First-principles data

[r2SCAN] polonium(IV) oxide (PoO2) [Pbca]: formation energy = -1.06 eV/atom; vs measured: PoO2 (cubic, Fm-3m): formation enthalpy -252 kJ/mol (298.15 K)
[r2SCAN+U] Tl3Cu2AlMo4O16 [I-42d]: formation energy = -1.76 eV/atom